Calculated properties

Compound	Symmetry	Case	Method	Remark	Result
ordered MgNi2As1.5P0.5	Amm2	-	DFT-r2SCAN	-	density of states within about 0.4 eV of the Fermi energy 0.442 states/eV per atom; ω_max(Γ) of the simulation cell 411.0 cm^-1
tungsten hydride (WH)	P6_3/mmc	-4.5% (0001) biaxial strain	DFT-PBEsol	without LO-TO splitting	highest optical phonon frequency at Γ 1146 cm^-1
intermetallic MgAlIn2	I-4m2	+3% (001) biaxial strain	DFT-r2SCAN	without LO-TO splitting	highest optical phonon frequency at Γ 202 cm^-1
K2NaH2F	Cm	-	DFT-r2SCAN	-	CBM effective mass 0.62 m0
Cu2MnSbS4	I-42m	-	DFT-r2SCAN	-	net spin moment 0.52 μ_B/atom
ordered Cd0.4Zn0.6S0.4Se0.6	R3m	-1% (11-20) biaxial strain	DFT (LDA)	-	calculated minimum direct energy gap 0.691 eV
GaAl3N3P	Amm2	-	DFT-r2SCAN	-	ΔE_f -0.93 eV/atom
intermetallic Ti6HfAl	P-6m2	+1% (0001) biaxial strain	PBEsol+DMFT	-	calculated VBM–CBM gap 0.00 eV
ReSeTe	Pm	-	rVV10	-	bulk modulus K 44 GPa
ZrMnCoGe	F-43m	+3% biaxial strain in the (001) plane	DFT (LDA)	without LO-TO splitting	highest optical phonon frequency at Γ 251 cm^-1
Au2TiF6	P-31m	-	DFT-HSE06	doubtful: it relaxed to a cell whose proportions differ from the given one's by over 8%	calculated minimum direct energy gap 2.592 eV
intermetallic Pd3Cd2	I4/mmm	-	DFT-r2SCAN	-	density of states within about 0.2 eV of the Fermi energy 0.281 states/eV per atom
CsGaPH	P3m1	-	DFT (LDA)	-	CBM effective mass 0.14 m0
MoSe2	Pnnm	-	DFT-HSE06	-	density of states within about 0.2 eV of the Fermi energy 0.299 states/eV per atom
intermetallic Ti2ZrRh	P4/mmm	-	PET-OMat-S (machine-learned potential)	-	Hill shear modulus 47.67 GPa; VRH-averaged elastic modulus E 126.5 GPa; elastic stiffness constant C11 171.8 GPa; elastic stiffness constant C12 116.9 GPa; elastic stiffness constant C13 85.45 GPa; elastic stiffness constant C33 181.2 GPa
scandium aluminum nitride (Sc2AlN3)	I4/mmm	-	DFT-r2SCAN	-	lowest zone-center optical phonon frequency (negative if imaginary) -29.48 cm^-1